r²SCAN+rVV10//rev-vdW-DF2 predicts that loss of one Cl from SiClOC(CH3)(CHC(CH3)(O))* to form SiOC(CH3)(CHC(CH3)(O))* and Cl* on mixed Ni/Si-terminated NiSi(111) (remark: the same calculation in rev-vdW-DF2 missed its lab check) has an activation barrier from the adsorbed reactant of 0.70 eV.

LAK + Boltzmann transport with a constant mean free path gives BaCuSn2 [Cmcm] (DFT-r2SCAN optimised structure, c_0 < a_0 < b_0) (remark: the same calculation in r2SCAN missed its lab check; so anisotropic that a polycrystal's value can lie far from the mean) an apparent carrier density from the size of the mean Hall coefficient at 295 K of 15.4 ×10²² cm⁻³ and a Hall mobility at 295 K per nm of mean free path of 0.202 cm²/(V s).

r²SCAN+rVV10 gives the band of the Si-O stretch of OH bonded to Si (mixed with the motion of the slab's own bonds; the lower in wavenumber of 2 such; one mode per cell) at the reacting site before the step O-H* + O-SiH3* → (O)2SiH2* + H2 (earlier: SiH3(NiPr2) binds at O-H and loses NiPr2 as HNiPr2) on amorphous SiO2 with 4.1 OH per nm² (1.5 nm² cell) (remark: such values missed their lab check in r2SCAN+rVV10; one small patch, and a learned potential made the glass) a harmonic wavenumber of 935 cm-1 and a harmonic wavenumber with D in place of H of 928 cm-1.

HSE06 gives near-interfacial V_O in a stack of nitrided SiO2 on the polar basal planes of 4H-SiC (interface 1: nitrided SiO2/4H-SiC(0001), Si face, depth into amorphous SiO2: 4.6 Å, site coordination: 2 Si) (remark: one site in one model; this method missed its lab check) a transition level above valence band of 4H-SiC (+2/0) of 0.00 eV, a transition level below conduction band of 4H-SiC (+2/0) of 3.14 eV, a transition level above valence band of amorphous SiO2 (+2/0) of 2.52 eV and a transition level below conduction band of amorphous SiO2 (+2/0) of 4.96 eV.

scalar-relativistic Hartree-Fock gives an isolated pair of neutral Br and Sn atoms (lowest electronic state found, classical scattering by the repulsive part of the potential, by centre-of-mass energy) (remark: not checked against measurements) a momentum-transfer cross section (at 100 eV) of 5.05 Å², a momentum-transfer cross section (at 300 eV) of 3.15 Å², a momentum-transfer cross section (at 1000 eV) of 1.76 Å² and a momentum-transfer cross section (at 3000 eV) of 0.914 Å².

LDA gives aluminum-doped ZrO2 in the polar Pca2_1 phase, Al on 6.25% of cation sites with compensating V_O on 1.56% of O sites ((111) film with ε_xx = ε_yy = +2% in the film plane, one quasirandom Zr30Al2O63 supercell, monodomain, index 1 for the long axis, index 3 for the polarization direction relative to fluorite) (remark: not checked against measurements) an elastic constant C11 of 285 GPa, an elastic constant C22 of 355 GPa, an elastic constant C33 of 378 GPa, an elastic constant C23 of 121 GPa, an elastic constant C13 of 91 GPa and an elastic constant C12 of 101 GPa.

RPBE//rev-vdW-DF2 gives the decomposition of adsorbed SiI3OC(CH3)(CHC(CH3)(O)) to adsorbed SiI2OC(CH3)(CHC(CH3)(O)) and adsorbed I on the Ru/Si-terminated (110) face of RuSi in the CsCl structure (remark: not checked against measurements; a lower, chelated state may have been missed) a reaction energy (each species adsorbed separately) of -1.99 eV.

r²SCAN + T-matrix and Boltzmann transport gives interstitial P in zinc-blende GeSi [F-43m] (ordered model, charge +1, no free-carrier scattering, 1e20 defects/cm³) (remark: this method missed its lab check on dopants that give free carriers; the real, disordered material conducts heat much less well; rough, as an atom is too loosely held to be harmonic) a mean phonon-defect scattering rate from the force-constant change alone (0.5 THz) of 0.0045 ns⁻¹, a mean phonon-defect scattering rate from the force-constant change alone (1 THz) of 0.093 ns⁻¹, a mean phonon-defect scattering rate from the force-constant change alone (1.5 THz) of 5.6 ns⁻¹, a mean phonon-defect scattering rate from the force-constant change alone (2 THz) of 25 ns⁻¹, a mean phonon-defect scattering rate from the force-constant change alone (3 THz) of 75 ns⁻¹ and a mean phonon-defect scattering rate from the force-constant change alone (4 THz) of 140 ns⁻¹.